| compound | symmetry | case | theory | remark | result |
|---|---|---|---|---|---|
| As2 Ca3 Ga2 S2 | P6_3/mmc, No. 194 | - | r2SCAN | - | atomic volume 23.0 Å³ per atom |
| Al6 Mg1 Ni1 O32 V8(0001) slab | R3, No. 146 | - | r2SCAN+rVV10 | - | VBM depth below vacuum (semi-local functional) 9.27 eV; electron affinity χ from a semilocal functional 7.93 eV |
| O4 Sr2 Ta1(0 0 1) slab | I4/mmm, No. 139 | - | r2SCAN | on (001), next to Sr | r2SCAN activation energy for dissociation of adsorbed H2 0.67 eV; dissociative adsorption barrier of gas-phase H2 (r2SCAN) 0.61 eV; r2SCAN energy of H2 fragments coadsorbed on neighboring sites -1.08 eV; transition-state (TS) energy for H2 splitting at the r2SCAN level 0.61 eV |
| AlTaO4 | C2/m | (001) surface | r2SCAN | with the H2O split | adsorption energy (E_ads) of H2O -1.21 eV |